Computed values

crystal & space group & case & functional & remark & result \\
\hline
IGZO (ZnInGaO$_{4}$) & R3m, No. 160 & point defect $\mathrm{Ta_{Ga}}$, ordered model, charge +2, no free-carrier scattering, 1e20 defects/cm³ & HSE06 (partly with r²SCAN force constants) + T-matrix and Boltzmann transport & the same calculation in r2SCAN missed its lab check on dopants that give free carriers; the defect's scattering is probably a little low; the real, disordered material conducts heat much less well & mean phonon-defect scattering rate (0.5 THz) 0.025 ns⁻¹; mean phonon-defect scattering rate (1 THz) 0.45 ns⁻¹; mean phonon-defect scattering rate (1.5 THz) 2.9 ns⁻¹; mean phonon-defect scattering rate (2 THz) 13 ns⁻¹; mean phonon-defect scattering rate (3 THz) 49 ns⁻¹; mean phonon-defect scattering rate (4 THz) 59 ns⁻¹ \\
amorphous HfO$_{2}$ with 6.7×10¹⁴ OH/cm² & - & reaction O-H* + HfCl4 → O-HfCl3* + HCl at a full inhibitor layer of aniline (bound by aniline + OH* → C6H6N* + H2O; 4.2 per nm²), less one molecule per cell,, 1.19 nm² cell, gas at 10 Pa & transition-state theory on r²SCAN+rVV10 & not checked against measurements; from a constrained structure, not a true saddle; one patch of a glass that a learned potential made; the top may be a constrained point on the way into the layer; with estimated vibrations & log10 of the net rate per site in s⁻¹, ignoring competing reactions (150 °C) 2.7; log10 of the net rate per site in s⁻¹, ignoring competing reactions (250 °C) 1.9; log10 of the net rate per site in s⁻¹, ignoring competing reactions (350 °C) 1.4 \\
dissociative electron attachment to gas-phase ZnCl$_{2}$(AsH$_{3}$) giving ZnCl(AsH$_{3}$)⁻ (a weakly bound complex of fragments) + Cl & - & - & r²SCAN-D4//ωB97X-D3(BJ) & not checked against measurements & thermochemical threshold energy at 0 K 2.45 eV \\
In–N bond cleavage in In(OH)F(H$_{2}$O)-NHIn(OH)$_{2}$(H$_{2}$O) (a cluster model of InN) by HCl in aqueous solution & - & 3 further explicit waters, etchant at 1 mol/L, its parts already together, a path on which the metal first binds the new group & ωB97M-V/SMD//B3LYP-D4 & this method missed its lab check; the metal has fewer neighbors than in many solids, so may react far more easily than its film; the metal may hold too few waters; ωB97M-V's barriers on metals are below measured ones; forms with a further bridge, which can be much lower, were left out & Gibbs energy barrier at 25 °C (largest rise from the reactants or any minimum reached first) 69.1 kJ/mol; log10 of the Eyring rate per bond in s⁻¹ (25 °C, 1 mol/L of preassociated etchant) 0.7 \\
amorphous form of Ga$_{2}$O$_{3}$ & - & Ga atom (bonded to 4 O; 2.46 Å from the defect) at interstitial H (charge +1; as a hydroxyl; nearest metals Ga at 2.4 Å, Ga at 2.5 Å, Ga at 2.8 Å, Ga at 3.3 Å and Ga at 3.3 Å) & HSE06 on r²SCAN geometries & such values missed their lab check; a learned potential made the glass; includes a lasting rearrangement of the glass & quadrupole coupling C_Q of ⁷¹Ga -28.7 MHz \\
gas-phase reaction ZrEt(NMe2)3 → ZrH(NMe2)3 + C2H4 & - & - & ωB97M-V//PBE0-D3(BJ) & not checked against measurements & activation enthalpy at 298 K (one step) 135.9 kJ/mol; Gibbs energy of activation at 298 K and 1 bar (one step) 141 kJ/mol; Gibbs energy of activation at 500 K and 1 bar (one step) 143 kJ/mol; Gibbs energy of activation at 700 K and 1 bar (one step) 146 kJ/mol \\
additional La atom in organosilicate glass (SiCOH) with a 25% fraction of CH$_{2}$ bridging groups & - & mean over cells' lowest sites & HSE06 on r²SCAN geometries & not checked against measurements; the glass is a bond-switching model & transition level above valence band (+3/+2) 2.19 eV; transition level above valence band (+2/+1) 2.28 eV; transition level above valence band (+1/0) 5.02 eV \\
β-Si3N4 & P63/m & interstitial H, in the growth that favours it most, with chemical potentials relative to the elements of -0.71 eV for H & r²SCAN with HSE06 band edges & a lower state may be missing; not checked against measurements & formation energy with Fermi level at valence band top (charge +1) -0.70 eV; formation energy with Fermi level at valence band top (charge -1) 6.03 eV; formation energy with Fermi level in mid gap 2.19 eV \\